DFT results

Zr2La2O7 (space group C2/m), vacancy on the O sublattice, site 2c at 0 0 0.5 by DD-RSH-CAM => transition level above valence band (-1/-2) 6.71 eV, transition level below conduction band (-1/-2) 0.49 eV
CdSiP2 (space group I-42d), Si vacancy by r2SCAN with HSE06 band edges => transition level above valence band (+2/0) 0.64 eV, transition level below conduction band (+2/0) 1.38 eV, transition level above valence band (-3/-4) 1.81 eV, transition level below conduction band (-3/-4) 0.20 eV
MgNa4TeO6 (space group C2), H interstitial defect by r2SCAN with HSE06 band edges => transition level above valence band (+1/0) 3.58 eV, transition level below conduction band (+1/0) 1.02 eV, transition level above valence band (0/-1) 3.79 eV, transition level below conduction band (0/-1) 0.81 eV
ZnTe, N–vacancy defect pair (N_Te–V_Te) by HSE06 (remark: the host may rearrange around N_Te–v_Te(-1); N_Te–v_Te can rearrange into a lower defect) => transition level above valence band (+1/-1) 1.31 eV, transition level below conduction band (+1/-1) 0.93 eV
RuAsSe (space group P2_1), O atom occupying a Se lattice site, site 2a at 0.16 0.37 0.57 by HSE06 => transition level above valence band (+1/0) 0.21 eV, transition level below conduction band (+1/0) 1.48 eV, transition level above valence band (0/-1) 1.12 eV, transition level below conduction band (0/-1) 0.57 eV, transition level above valence band (-1/-2) 1.30 eV, transition level below conduction band (-1/-2) 0.39 eV
ZnGaInO4 (space group P2/m), Al–N defect pair (Al_Zn–N_O), an ordered alloy by PBE0 (remark: Al_Zn–N_O(+5) has rearranged away from the named sites; Al_Zn–N_O(+5) may not be converged; the host may rearrange around Al_Zn–N_O(+5)) => transition level above valence band (+5/+1) 0.95 eV
anorpiment (As2S3) (space group P-1), Ge on As's site, site 2i at 0.06 0.14 0.33 by DD-RSH-CAM => transition level above valence band (+1/0) 0.44 eV, transition level below conduction band (+1/0) 2.60 eV, transition level above valence band (0/-1) 1.25 eV, transition level below conduction band (0/-1) 1.79 eV
NbGaSr2O6 (space group I4/m), Si atom occupying a Ga lattice site by r2SCAN with HSE06 band edges (remark: further charges may be stable) => transition level above valence band (+1/0) 4.21 eV, transition level below conduction band (+1/0) 0.75 eV
Al3DyCl12 (space group P3_112), Si atom occupying an Al lattice site, site 6c at 0.03 0.44 0.27 by HSE06 (remark: further charges may be stable; 4f levels left out) => transition level above valence band (+1/-1) 3.93 eV, transition level below conduction band (+1/-1) 1.77 eV
Lu2SiO5 (space group P2_1/c), Zr atom occupying a Lu lattice site, site 4e at 0.36 0.14 0.01 by r2SCAN with HSE06 band edges => transition level above valence band (+1/0) 5.08 eV, transition level below conduction band (+1/0) 1.27 eV, transition level above valence band (0/-1) 6.32 eV, transition level below conduction band (0/-1) 0.03 eV
V4Bi6CaO20 (space group P-1), vacancy on the vanadium sublattice, site 2i at 0.06 0.27 0.76 by HSE06 => transition level above valence band (-1/-2) 1.82 eV, transition level below conduction band (-1/-2) 2.16 eV, transition level above valence band (-2/-5) 1.92 eV, transition level below conduction band (-2/-5) 2.06 eV
GaN, Al–N defect pair (Al_Ga–N_i) by r2SCAN => transition level above valence band (+3/+2) -0.34 eV, transition level above valence band (+2/+1) -0.25 eV, transition level above valence band (+1/0) 1.39 eV, transition level above valence band (0/-1) 1.87 eV
Ca8AsP3I4 (space group R-3m), O atom occupying an As lattice site by HSE06 (remark: further charges may be stable) => transition level above valence band (+1/0) 2.21 eV, transition level below conduction band (+1/0) 0.06 eV
Bi2W2O9 (space group Pbcn), C on O's site, site 8d at 0.25 0.01 0.41 by HSE06 (remark: further charges may be stable) => transition level above valence band (+4/-2) 2.62 eV, transition level below conduction band (+4/-2) 0.95 eV
Cd2HgS3 (space group Cc), N atom occupying a S lattice site, site 4a at 0.37 0.25 0.63 by r2SCAN+rVV10 with HSE06 band edges => transition level above valence band (+3/+2) 0.28 eV, transition level below conduction band (+3/+2) 1.24 eV
BaSi7P10 (space group P1), C on P's site, site 1a at 0.35 0.43 0.25 by r2SCAN with HSE06 band edges => transition level above valence band (0/-1) 0.39 eV, transition level below conduction band (0/-1) 0.99 eV